DFT results

[r²SCAN] Ge3 Ni1 Y2 (No. 191): bulk modulus = 98 GPa